First-principles data

DD-RSH-CAM gives a substitutional cadmium impurity at the indium site in w-InN a shortest Cd–N bond length, q = +1 of 2.16 Å, an off-center distance of the Cd dopant, charge state +1 of 0.17 Å, a shortest Cd–N bond length, q = 0 of 2.21 Å and an off-center distance of the Cd dopant, charge state 0 of 0.09 Å. DFT-r2SCAN gives a substitutional cadmium impurity at the aluminum site in YAl3N4 (space group Cm) (atomically ordered alloy, substitution at the 2a Wyckoff site, 4 neighbouring N atoms, average site–N distance 1.96 Å) a shortest Cd–N bond length, q = 0 of 2.22 Å, an off-center distance of the Cd dopant, charge state 0 of 0.12 Å, a shortest Cd–N bond length, q = -1 of 2.25 Å and an off-center distance of the Cd dopant, charge state -1 of 0.07 Å.